{"formula": "Mg₂Ag₂In", "sg": "P4/mbm", "xc": "HSE06", "calculated bandgap energy [eV]": 0.00}
{"formula": "HfZrO₄", "sg": "I4₁/a", "xc": "M06-SX", "calculated bandgap energy [eV]": 6.66}
{"formula": "Mg₂YAu₂(100) surface", "sg": "I4/mmm", "case": "d_slab = 6.1 Å", "xc": "HSE06", "calculated bandgap energy [eV]": 0.00}
{"formula": "BeZn4S5", "sg": "R3m", "case": "(11-20) surface, 7.4 Å film", "xc": "r²SCAN", "calculated bandgap energy [eV]": 3.29}
{"formula": "CsVCl₆(010) surface", "sg": "C2/m", "case": "d_slab = 17.2 Å", "xc": "PBEsol", "calculated bandgap energy [eV]": 0.83}
{"formula": "MgAg2TiS4", "sg": "I-4", "xc": "r²SCAN", "calculated bandgap energy [eV]": 1.58}
{"formula": "FeRh₄", "sg": "I4/mmm", "xc": "HSEsol", "remark": "not the ground state", "calculated bandgap energy [eV]": 0.00}
{"formula": "Ge₂SeTe", "sg": "R3m", "case": "2D sheet, 1 layer thick", "xc": "rev-vdW-DF2", "calculated bandgap energy [eV]": 0.64}